Simulation summary

[r2SCAN meta-GGA] antipolar orthorhombic zirconium oxide: formation enthalpy = -3.73 eV atom⁻¹ [expt.: ZrO2 (phase not stated): formation enthalpy -1101 kJ/mol (298 K)]
[r2SCAN meta-GGA] Pd5Zn2In2 (P4/mmm): crystallographic density Dx = 10.55 g cm⁻³, energy above the convex hull of competing phases = 51 meV atom⁻¹, cohesive energy = 3.68 eV atom⁻¹, density of states at the Fermi energy = 0.27 per eV per atom
[r2SCAN meta-GGA] Rb3As4OBr4Cl2F7 (P1): crystallographic density Dx = 3.08 g cm⁻³, energy above the convex hull of competing phases = 42 meV atom⁻¹, cohesive energy = 3.27 eV atom⁻¹
[Boltzmann equation in PET-MAD, on a structure that the potential relaxed and DFT didn't] Ba11SnSiAs8 (Iba2), temperature: 300: orientationally averaged κph at T = 300 K from the BTE with MLIP force constants = 0.33 W/m·K, MLIP-BTE lattice thermal conductivity κL in the best-conducting direction at 300 K = 0.35 W/m·K, smallest principal value of the MLIP-based BTE lattice thermal conductivity tensor at 300 K = 0.31 W/m·K, anisotropy factor κ_lat(max)/κ_lat(min) at T = 300 K from the BTE with MLIP force constants = 1.13, average isotopically pure lattice thermal conductivity at 300 K (BTE, machine-learning potential) = 0.33 W/m·K, mean frequency-normalised phonon linewidth at 300 K from MLIP-based Boltzmann transport = 5.01 %
[a fit to the RPA's screening (on r2SCAN's bands)] PbSn2S5 (Pnma): inverse screening length = 1.22 Å⁻¹
[r2SCAN0] pyrochlore scandium pyrosilicate: computed minimum direct energy gap = 6.93 eV, crystallographic density Dx = 4.36 g cm⁻³, energy above the convex hull of competing phases = 73 meV atom⁻¹ [expt.: density 4.28 g/cm³ (pyrochlore)]
[the Bethe-Salpeter equation for an X-ray absorption spectrum (on r2SCAN's bands)] Zn4Al13O22(NO2)2F (P-1), element: N: σ_abs at the first N K-edge XAS peak (BSE) = 7.62 Mb
[Boltzmann equation in PET-MAD, on a structure that the potential relaxed and DFT didn't] Cs2Hg3SiSe6 (C2/c), temperature: 300: mean frequency-normalised phonon linewidth at 300 K from MLIP-based Boltzmann transport = 13.53 %
[r2SCAN meta-GGA] CaMg2(CO3)3 (Cc): formation enthalpy = -2.25 eV atom⁻¹
[r2SCAN meta-GGA] Ga6O3N4 (Imm2): net spin moment = 0.00 μB per atom
[r2SCAN meta-GGA] NaCaWReO8 (I-4): computed band-gap energy = 3.50 eV
[derived from Berry phases for the Born charges (r2SCAN+U)] NpWO6 (Pc): largest principal Born effective charge of W = 9.92 e
[r2SCAN meta-GGA] CuAlTe2 (I-42d), carriers: holes, per-atom: 0.1: r2SCAN superconducting transition temperature at a doping of 0.1 holes per atom = 0.0 K, Tc (anisotropic, r2SCAN, 0.1 holes/atom) = 0.0 K, e-ph coupling parameter for 0.1 doped holes per atom using the r²SCAN functional = 0.22, logarithmic average phonon frequency ω_log at 0.1 holes per atom in r2SCAN = 10.4 meV
[r2SCAN meta-GGA] HfTa4MoAs6 (P-6m2) (remark: the magnetic order is undecided): maximum on-site magnetic moment = 0.06 μ_B, μ0M = 0.01 T, abs(P(EF)) = 14 %
[r2SCAN+U] CsCuO (I4_1/acd): K0 = 26 GPa
[r2SCAN meta-GGA] Rb2ZnAlAs2I (I-4m2), temperature: 300: c-axis κ_lat at 300 K from first-principles Boltzmann transport (r²SCAN) = 0.61 W/m·K